Compound	Case	Method	Remark	pre-reactive complex energy relative to the separated reactants (free molecule and empty glass) [eV]
As2Se3 in the amorphous state	reaction As-As + HCl → As-Cl + H-As of one molecule with one As-As bond, selected As–As bond, r = 2.55 Å, low TS energy, attacked As bound to 2 Se and 1 As, leaving As bound to 1 Se and 2 As at 85° and 101° to the bond	r2SCAN+rVV10	not checked against measurements; a learned potential made the glass	-0.46
GeS2 in the amorphous state	reaction S-S + CH3OH → S-OCH3 + H-S of one molecule with one S-S bond, d(S–S) = 2.06 Å, site selected for a low-lying TS, attacked S (1 S + 1 Ge), leaving S (1 S + 1 Ge, at 100° to the bond)	PBE0-D3(BJ) on r2SCAN+rVV10 geometries	not checked against measurements; a learned potential made the glass	-0.59
Si46N32C26H28 model of a-SiCN:H at 21 at% H	reaction Si-H + HCl → Si-Cl + H2 of one molecule with one Si-H bond, for one representative 1.5 Å bond, attacked Si with Si–H 1.50 Å and Si–C 1.82, 1.84 and 1.88 Å, leaving H bonded to 1 Si	rev-vdW-DF2 on r2SCAN+rVV10 geometries	not checked against measurements; the glass is a bond-switching model; other bonds change too; this glass's gap and easiest reactions may be those of defects	0.65
GeSe in the amorphous state	reaction Ge-Se + HCl → Ge-Cl + H-Se of one molecule with one Ge-Se bond, one selected typical bond of 2.43 Å, first shell of 2 Se and 1 Ge around the attacked Ge and 2 Ge around the departing Se, whose bond angle is 104°	rev-vdW-DF2 on r2SCAN+rVV10 geometries	not checked against measurements; a learned potential made the glass	0.25